{"formula": "Y₂AlSi₂", "sg": "Immm", "xc": "DFT-PBEsol", "computed bandgap energy [eV]": 0.00}